Ca3RhPd2 (Cmmm); r2SCAN; Rh 4d orbital occupancy per atom: 9.0; normalized first moment of the occupied Rh 4d projected density of states about E_F: -1.54 eV; Pd 4d orbital occupancy per atom: 9.7; normalized first moment of the occupied Pd 4d projected density of states about E_F: -2.70 eV
CsZn2(BO3)F2 (R32); r2SCAN; O 2p orbital occupancy per atom: 5.2; centre of gravity of the occupied O 2p states with respect to the top of the valence band: -3.19 eV; F 2p orbital occupancy per atom: 5.8; centre of gravity of the occupied F 2p states with respect to the top of the valence band: -2.05 eV
Nb₆Mo₅Ir (Immm); r2SCAN; Nb 4d orbital occupancy per atom: 4.1; normalized first moment of the occupied Nb 4d projected density of states about E_F: -2.41 eV; Mo 4d orbital occupancy per atom: 5.3; normalized first moment of the occupied Mo 4d projected density of states about E_F: -2.15 eV; Ir 5d orbital occupancy per atom: 7.8; normalized first moment of the occupied Ir 5d projected density of states about E_F: -3.68 eV
MgPdTe (C2); r2SCAN; Pd 4d orbital occupancy per atom: 9.5; centre of gravity of the occupied Pd 4d states with respect to the top of the valence band: -3.09 eV; Te 5s orbital occupancy per atom: 1.8; centre of gravity of the occupied Te 5s states with respect to the top of the valence band: -12.15 eV; Te 5p orbital occupancy per atom: 4.8; centre of gravity of the occupied Te 5p states with respect to the top of the valence band: -3.73 eV
Ba₁₀CuZn₄W₅O₃₀ (P-1); r²SCAN+U; W 5d orbital occupancy per atom: 3.0; centre of gravity of the occupied W 5d states with respect to the top of the valence band: -4.04 eV; O 2p orbital occupancy per atom: 5.1; centre of gravity of the occupied O 2p states with respect to the top of the valence band: -2.14 eV
lithium chlorite (LiClO₂) (P4₂/ncm); r²SCAN+rVV10; Cl 3p orbital occupancy per atom: 3.6; centre of gravity of the occupied Cl 3p states with respect to the top of the valence band: -5.80 eV; O 2p orbital occupancy per atom: 4.7; centre of gravity of the occupied O 2p states with respect to the top of the valence band: -3.83 eV
Ba₂LaCu₂NbO₈ (I4/mcm); r²SCAN+U; Ba 5p orbital occupancy per atom: 5.9; centre of gravity of the occupied Ba 5p states with respect to the top of the valence band: -10.94 eV; La 5d orbital occupancy per atom: 1.2; centre of gravity of the occupied La 5d states with respect to the top of the valence band: -2.71 eV; La 4f orbital occupancy per atom: 0.2; centre of gravity of the occupied La 4f states with respect to the top of the valence band: -1.48 eV
CuGa₃ (P4/mmm); r2SCAN; Cu 3d orbital occupancy per atom: 9.7; normalized first moment of the occupied Cu 3d projected density of states about E_F: -3.67 eV; Ga 4s orbital occupancy per atom: 1.2; normalized first moment of the occupied Ga 4s projected density of states about E_F: -5.76 eV; Ga 4p orbital occupancy per atom: 2.0; normalized first moment of the occupied Ga 4p projected density of states about E_F: -4.51 eV
La₇BBr₁₂ (R-3); r²SCAN+rVV10; La 5d orbital occupancy per atom: 1.9; centre of gravity of the occupied La 5d states with respect to the top of the valence band: -3.11 eV; La 4f orbital occupancy per atom: 0.2; centre of gravity of the occupied La 4f states with respect to the top of the valence band: -2.79 eV; B 2p orbital occupancy per atom: 2.4; centre of gravity of the occupied B 2p states with respect to the top of the valence band: -0.99 eV
KH2PO4 (P21/c); r2SCAN; K 3p orbital occupancy per atom: 6.0; centre of gravity of the occupied K 3p states with respect to the top of the valence band: -10.71 eV; H 1s orbital occupancy per atom: 0.4; centre of gravity of the occupied H 1s states with respect to the top of the valence band: -7.33 eV; P 3p orbital occupancy per atom: 1.1; centre of gravity of the occupied P 3p states with respect to the top of the valence band: -4.85 eV
Y₆RuIn₃ (P2₁/m); r2SCAN; Y 4d orbital occupancy per atom: 2.0; normalized first moment of the occupied Y 4d projected density of states about E_F: -1.63 eV; Ru 4d orbital occupancy per atom: 7.4; normalized first moment of the occupied Ru 4d projected density of states about E_F: -1.94 eV; In 5s orbital occupancy per atom: 1.2; normalized first moment of the occupied In 5s projected density of states about E_F: -5.80 eV
SrMg₃Ga₂ (Immm); r2SCAN; Ga 4s orbital occupancy per atom: 1.6; normalized first moment of the occupied Ga 4s projected density of states about E_F: -6.10 eV; Ga 4p orbital occupancy per atom: 3.6; normalized first moment of the occupied Ga 4p projected density of states about E_F: -1.71 eV
PdAg₄Au₇ (P-1); r2SCAN; Pd 4d orbital occupancy per atom: 9.5; normalized first moment of the occupied Pd 4d projected density of states about E_F: -2.21 eV; Ag 4d orbital occupancy per atom: 9.9; normalized first moment of the occupied Ag 4d projected density of states about E_F: -4.61 eV; Au 5d orbital occupancy per atom: 9.8; normalized first moment of the occupied Au 5d projected density of states about E_F: -4.26 eV
La₂Fe₃Ge₅ (C2/m); r2SCAN; La 5d orbital occupancy per atom: 2.4; normalized first moment of the occupied La 5d projected density of states about E_F: -2.87 eV; La 4f orbital occupancy per atom: 0.2; normalized first moment of the occupied La 4f projected density of states about E_F: -1.75 eV; Fe 3d orbital occupancy per atom: 6.8; normalized first moment of the occupied Fe 3d projected density of states about E_F: -2.42 eV
CsRb₂Br₃ (P-3m1); r²SCAN+rVV10; Cs 5p orbital occupancy per atom: 6.0; centre of gravity of the occupied Cs 5p states with respect to the top of the valence band: -6.30 eV; Rb 4p orbital occupancy per atom: 6.0; centre of gravity of the occupied Rb 4p states with respect to the top of the valence band: -8.69 eV; Br 4p orbital occupancy per atom: 5.8; centre of gravity of the occupied Br 4p states with respect to the top of the valence band: -0.34 eV
Ti₄PN₂S (P-6m2); r2SCAN; Ti 3d orbital occupancy per atom: 2.7; normalized first moment of the occupied Ti 3d projected density of states about E_F: -3.19 eV; P 3p orbital occupancy per atom: 3.8; normalized first moment of the occupied P 3p projected density of states about E_F: -3.80 eV; N 2p orbital occupancy per atom: 4.2; normalized first moment of the occupied N 2p projected density of states about E_F: -5.62 eV
CePd2P2 (I4/mmm); r2SCAN; Ce 5d orbital occupancy per atom: 2.2; normalized first moment of the occupied Ce 5d projected density of states about E_F: -3.44 eV; Ce 4f orbital occupancy per atom: 1.2; normalized first moment of the occupied Ce 4f projected density of states about E_F: -0.55 eV; Pd 4d orbital occupancy per atom: 9.2; normalized first moment of the occupied Pd 4d projected density of states about E_F: -3.71 eV
LaAgZnIn (F-43m); r2SCAN; La 5d orbital occupancy per atom: 2.7; normalized first moment of the occupied La 5d projected density of states about E_F: -2.53 eV; La 4f orbital occupancy per atom: 0.2; normalized first moment of the occupied La 4f projected density of states about E_F: -1.83 eV; Ag 4d orbital occupancy per atom: 9.7; normalized first moment of the occupied Ag 4d projected density of states about E_F: -5.33 eV
Nb₄FeBi₂ (I4/mcm); r2SCAN; Nb 4d orbital occupancy per atom: 4.3; normalized first moment of the occupied Nb 4d projected density of states about E_F: -2.30 eV; Fe 3d orbital occupancy per atom: 6.6; normalized first moment of the occupied Fe 3d projected density of states about E_F: -3.06 eV; Bi 6s orbital occupancy per atom: 1.6; normalized first moment of the occupied Bi 6s projected density of states about E_F: -11.72 eV
CoRh2O4 (Fd-3m); r²SCAN+U; Co 3d orbital occupancy per atom: 7.2; centre of gravity of the occupied Co 3d states with respect to the top of the valence band: -3.63 eV; Rh 4d orbital occupancy per atom: 7.3; centre of gravity of the occupied Rh 4d states with respect to the top of the valence band: -2.24 eV; O 2p orbital occupancy per atom: 5.0; centre of gravity of the occupied O 2p states with respect to the top of the valence band: -4.85 eV
Ni₇GaAs₂Te₂ (I4/mmm); r2SCAN; Te 5p orbital occupancy per atom: 4.2; normalized first moment of the occupied Te 5p projected density of states about E_F: -4.08 eV
CoPt2Zn (Pmmm); r2SCAN; Co 3d orbital occupancy per atom: 7.6; normalized first moment of the occupied Co 3d projected density of states about E_F: -2.67 eV; Pt 5d orbital occupancy per atom: 9.2; normalized first moment of the occupied Pt 5d projected density of states about E_F: -3.53 eV; Zn 3d orbital occupancy per atom: 10; normalized first moment of the occupied Zn 3d projected density of states about E_F: -7.42 eV
MnGa₂AlS₆ (C2/c); r2SCAN; S 3p orbital occupancy per atom: 4.7; centre of gravity of the occupied S 3p states with respect to the top of the valence band: -3.05 eV
RbCr(CO₃)₂ (R-3); r²SCAN+U; O 2p orbital occupancy per atom: 4.8; centre of gravity of the occupied O 2p states with respect to the top of the valence band: -3.61 eV
Ba₂PrSbO₆ (R-3); r2SCAN; Sb 5p orbital occupancy per atom: 1.1; centre of gravity of the occupied Sb 5p states with respect to the top of the valence band: -3.72 eV; O 2p orbital occupancy per atom: 5.1; centre of gravity of the occupied O 2p states with respect to the top of the valence band: -1.45 eV
Ti₂VGa₃ (Immm); r2SCAN; Ga 4p orbital occupancy per atom: 2.5; normalized first moment of the occupied Ga 4p projected density of states about E_F: -2.98 eV
Y₃In₃Al (C2/m); r2SCAN; Al 3p orbital occupancy per atom: 2.2; normalized first moment of the occupied Al 3p projected density of states about E_F: -2.92 eV
AlSn₄Sb₅ (R3m); r²SCAN+rVV10; Al 3p orbital occupancy per atom: 1.9; Sn 5s orbital occupancy per atom: 1.6; centre of gravity of the occupied Sn 5s states with respect to the top of the valence band: -7.11 eV; Sn 5p orbital occupancy per atom: 2.4; centre of gravity of the occupied Sn 5p states with respect to the top of the valence band: -3.02 eV; Sb 5s orbital occupancy per atom: 1.6
Ca₃La₂UP₆ (C2/m); r²SCAN+rVV10; P 3p orbital occupancy per atom: 4.1; centre of gravity of the occupied P 3p states with respect to the top of the valence band: -1.35 eV
Y6Au5Ga (Immm); r2SCAN; Y 4d orbital occupancy per atom: 2.1; normalized first moment of the occupied Y 4d projected density of states about E_F: -2.61 eV; Au 5d orbital occupancy per atom: 9.6; normalized first moment of the occupied Au 5d projected density of states about E_F: -5.06 eV; Ga 4s orbital occupancy per atom: 1.3; normalized first moment of the occupied Ga 4s projected density of states about E_F: -6.33 eV
ScZrPt₆ (P4/mmm); r2SCAN; Sc 3d orbital occupancy per atom: 1.8; normalized first moment of the occupied Sc 3d projected density of states about E_F: -3.19 eV; Zr 4d orbital occupancy per atom: 2.9; normalized first moment of the occupied Zr 4d projected density of states about E_F: -3.73 eV; Pt 5d orbital occupancy per atom: 9.0; normalized first moment of the occupied Pt 5d projected density of states about E_F: -3.49 eV
Ti₄Rh₇Si₆ (Im-3m); r2SCAN; Ti 3d orbital occupancy per atom: 2.8; normalized first moment of the occupied Ti 3d projected density of states about E_F: -2.65 eV; Rh 4d orbital occupancy per atom: 8.3; normalized first moment of the occupied Rh 4d projected density of states about E_F: -3.76 eV; Si 3p orbital occupancy per atom: 2.9; normalized first moment of the occupied Si 3p projected density of states about E_F: -4.33 eV